Li2LaBiS4 (P2/m)
functional: GGA-PBEsol
volume: 21.5 Å³ per atom

Hf2NbV5S12 (P1), biaxially strained by +3.6% in the (001) plane
functional: r2SCAN meta-GGA
volume: 21.0 Å³ per atom